Simulation summary

We ran HSE on a normal C–C bond plus 2 extra H atoms near the interface of SiO2 with the polar faces of 4H-SiC (model 4) (1.1 Å into the 4H-SiC from interface 1, the Si face, (0001), of 4H-SiC against SiO2) (remark: one site in one model; a metastable level; the passivant doesn't stay bonded at the defect; its depth differs with its charge; this method missed its lab check) and found that its (+2/+1) charge transition level above the VBM of 4H-SiC is 1.13 eV.